r2SCAN+U predicts that NbVO4 (space group #14) has a crystallographic density D_x of 5.31 g/cc and a formation energy with respect to competing phases of 19 meV per atom.
DFT (r2SCAN) gives NbSe4 (space group #124) a crystallographic density D_x of 5.95 g/cc, a formation energy with respect to competing phases of 49 meV per atom, an E_coh per atom of 3.91 eV per atom and a density of states at the Fermi level of 0.23 per eV per atom.
DFT (r2SCAN) gives Mn2RhC (space group P63/mmc) a crystallographic density D_x of 8.32 g/cc, a formation energy with respect to competing phases of 174 meV per atom, an E_coh per atom of 5.00 eV per atom and a density of states at the Fermi level of 0.53 per eV per atom.
r2SCAN+rVV10 predicts that TiNb4S8 (space group #194) has a crystallographic density D_x of 4.79 g/cc, a formation energy with respect to competing phases of -23 meV per atom, an E_coh per atom of 5.81 eV per atom and a density of states at the Fermi level of 0.20 per eV per atom.